BiSbI2 [C2/m] was studied in r2SCAN+rVV10, where its crystal density equals 6.18 g/cm^3, its energy relative to the most stable decomposition products equals 32 meV/atom and its cohesive energy E_c equals 2.37 eV atom⁻¹.
ZnS2O7 [C2] was studied in r2SCAN, where its crystal density equals 3.34 g/cm^3, its energy relative to the most stable decomposition products equals 23 meV/atom and its cohesive energy E_c equals 4.14 eV atom⁻¹.
Within r2SCAN, Be3P4O13 [P1] is found to have a crystal density of 2.47 g/cm^3, an energy relative to the most stable decomposition products of 20 meV/atom and a cohesive energy E_c of 5.64 eV atom⁻¹.
Within PBE, Ba5Sb3Cl [P63/mcm] is found to have a crystal density of 5.14 g/cm^3, an energy relative to the most stable decomposition products of -49 meV/atom and a cohesive energy E_c of 3.48 eV atom⁻¹.
Within r2SCAN, V2MnB2 [P4/mbm] is found to have a crystal density of 6.43 g/cm^3, a cohesive energy E_c of 5.68 eV atom⁻¹ and an electronic DOS g(E_F) of 0.567 per eV per atom.
KNaLi2O2 [P4/nmm] was studied in r2SCAN, where its crystal density equals 2.59 g/cm^3, its energy relative to the most stable decomposition products equals 20 meV/atom and its cohesive energy E_c equals 3.40 eV atom⁻¹.
SrCrRhO4 [P21/m] was studied in r2SCAN+U, where its crystal density equals 5.59 g/cm^3 and its energy relative to the most stable decomposition products equals 14 meV/atom.
Within r2SCAN, Tl3TaSe6 [C2] is found to have a crystal density of 6.43 g/cm^3, an energy relative to the most stable decomposition products of 43 meV/atom and a cohesive energy E_c of 3.47 eV atom⁻¹.